DFT results

Ca2GeO4 [Ama2], on the lattice of Sr2GeO4 by DFT (r2SCAN) (remark: doubtful: the result may have an error that comes from the set-up or the analysis) => average Ca-site bond length (first coordination sphere) 2.517 angstrom